First-principles data

1. In4Ga3P6As (Imm2), S substituting for P (site 6 of 6), 1 in 12: HSE06 (remark: doubtful: it includes the strain energy of another functional's geometry) substitution energy 0.58 eV
2. Ti3Pt2Zn (#51), Mn_Ti (next to 6 Pt, 4 Ti and 2 Zn), 1 in 12: r2SCAN+rVV10 (remark: doubtful: it includes the strain energy of another functional's geometry) substitution energy 0.74 eV
3. NbFeB4 (#191), Cr_Fe, 1 in 4: LDA (remark: doubtful: it includes the strain energy of another functional's geometry) substitution energy -0.07 eV
4. Cr2GaC MAX phase (P63/mmc), Zr substituting for Ga, 1 in 8: HSE06 (remark: doubtful: it includes the strain energy of another functional's geometry) substitution energy -0.20 eV
5. orthorhombic perovskite KNbO3, Ru_Nb, 1 in 8: r2SCAN substitution energy 7.07 eV
6. CoPtPdCu (#99), Fe_Co, 1 in 8: SOGGA11 (remark: doubtful: it includes the strain energy of another functional's geometry) substitution energy -0.40 eV
7. δ′-Ti2N, Se_N, 1 in 10: r2SCAN substitution energy 4.94 eV
8. Sn2S3Te (Pm), Ge substituting for Sn (site 2 of 4), 1 in 8: PET-OMat-S (machine-learned potential) (remark: doubtful: it includes the strain energy of another functional's geometry) substitution energy 0.91 eV